Calculated properties

Q: What does r2SCAN give for Hf2CuH3 in P4/nmm?
A: The theoretical density is 11.49 g/cm^3, the E_compound − E_competing phases is 23 meV atom⁻¹, the atomisation energy per atom is 4.36 eV/atom and the D(E_F) is 0.28 per eV per atom.

In experiments on SbPO4 (P21/m), the density is 4.45 g/cm³ (X-ray density).
Q: What does r2SCAN+rVV10 give for antimony phosphate in No. 11?
A: The theoretical density is 4.46 g/cm^3, the E_compound − E_competing phases is -73 meV atom⁻¹ and the atomisation energy per atom is 5.02 eV/atom.